DFT results

Task: estimate the the RPA on formation and cohesion (on r²SCAN's orbitals) result for barium strontium oxide (BaSr₅O₆) (C2/m).
Answer: cohesive energy E_coh from ACFDT-RPA 5.00 eV per atom and formation energy in the random phase approximation -2.98 eV per atom

Task: estimate the r²SCAN+rVV10 result for Bi2TeSe6 (R-3m).
Answer: magnetic moment per atom 0.00 μB per atom

Q: What does DFT-r2SCAN give for barium hafnium oxide (Ba₃HfO₅) (P2₁/m)?
A: The heat of formation is -3.22 eV per atom.

Task: estimate the DFT-r2SCAN result for MgTiNb₂ intermetallic (P4/nmm) (non-spin-polarized).
Answer: atomic volume 18.6 A^3/atom